Simulation summary

Task: estimate the HSE06 result for Sr$_{2}$Sc$_{4}$SO$_{7}$ in C2/m, No. 12.
Answer: calculated band gap 3.03 eV

Q: What does HSEsol give for the (110) surface of Hg2SeTe in I-42d (9.0 Å film)?
A: The calculated band gap is 1.26 eV.

Task: estimate the vdW-DF2 result for TbZrSb in I4/mmm.
Answer: calculated band gap 0.00 eV

Q: What does HISS+SOC give for KZrTe$_{2}$ (11$\bar{2}$0) in R3m, No. 160 (6.1 Å film)?
A: The calculated band gap is 0.00 eV.